Computed values

formula & symmetry & method & remark & result \\
\hline
WNbZr₂N₄ & C2/m & SevenNet-l3i5 (machine-learned potential) & - & G$_{VRH}$ 73.20 GPa; Hill-averaged Young's modulus 201.1 GPa; isotropic Poisson ratio (VRH) 0.374; longitudinal sound speed in the polycrystalline material 6.263 km s⁻¹; transverse wave speed c$_T$ in a polycrystalline solid 2.811 km s⁻¹; θ$_D$^el 417.7 K \\
Pb$_4$SSe$_2$Te & P4/mmm & PBEsol & - & G$_{VRH}$ 28.10 GPa; Hill-averaged Young's modulus 71.37 GPa; elastic stiffness coefficient c$_{11}$ 88.23 GPa; elastic stiffness coefficient c$_{12}$ 57.19 GPa; elastic stiffness coefficient c$_{13}$ 10.55 GPa; elastic stiffness coefficient c$_{33}$ 132.3 GPa \\
CoAl$_6$ & R-3m & PET-OMat-S (machine-learned potential) & - & G$_{VRH}$ 32.18 GPa; Hill-averaged Young's modulus 86.35 GPa; elastic stiffness coefficient c$_{11}$ 138.7 GPa; elastic stiffness coefficient c$_{12}$ 69.81 GPa; elastic stiffness coefficient c$_{13}$ 65.05 GPa; elastic stiffness coefficient c$_{33}$ 140.3 GPa \\
Lu$_2$SiSe & R-3m & MACE-MPA-0 (machine-learned potential) & - & G$_{VRH}$ 42.89 GPa; Hill-averaged Young's modulus 107.5 GPa; elastic stiffness coefficient c$_{11}$ 112.8 GPa; elastic stiffness coefficient c$_{12}$ 38.69 GPa; elastic stiffness coefficient c$_{13}$ 55.06 GPa; elastic stiffness coefficient c$_{33}$ 136.0 GPa \\
Ta$_3$Co$_2$Cu & P4/mmm & EAM (force field) & doubtful: it relaxed to a cell whose proportions differ from the given one's by over 8% & G$_{VRH}$ 36.97 GPa; Hill-averaged Young's modulus 101.6 GPa; elastic stiffness coefficient c$_{11}$ 200.2 GPa; elastic stiffness coefficient c$_{12}$ 75.68 GPa; elastic stiffness coefficient c$_{13}$ 182.3 GPa; elastic stiffness coefficient c$_{33}$ 274.0 GPa \\
WCoNiCu & Pmmm & SevenNet-0 (machine-learned potential) & doubtful: it relaxed to a cell whose proportions differ from the given one's by over 8% & G$_{VRH}$ 80.50 GPa; Hill-averaged Young's modulus 217.6 GPa; isotropic Poisson ratio (VRH) 0.352; longitudinal sound speed in the polycrystalline material 5.320 km s⁻¹; transverse wave speed c$_T$ in a polycrystalline solid 2.545 km s⁻¹; θ$_D$^el 370.2 K \\
TiPt$_4$Cu & F-43m & EAM (force field) & - & G$_{VRH}$ 30.97 GPa; Hill-averaged Young's modulus 87.16 GPa; elastic stiffness coefficient c$_{11}$ 195.4 GPa; elastic stiffness coefficient c$_{12}$ 137.4 GPa; elastic stiffness coefficient c$_{44}$ 32.33 GPa; isotropic Poisson ratio (VRH) 0.407 \\
Cd$_2$Ga$_2$O$_5$ & R3m & MACE-MPA-0 (machine-learned potential) & - & G$_{VRH}$ 22.91 GPa; Hill-averaged Young's modulus 64.84 GPa; elastic stiffness coefficient c$_{11}$ 149.2 GPa; elastic stiffness coefficient c$_{12}$ 123.0 GPa; elastic stiffness coefficient c$_{13}$ 92.63 GPa; elastic stiffness coefficient c$_{33}$ 246.1 GPa \\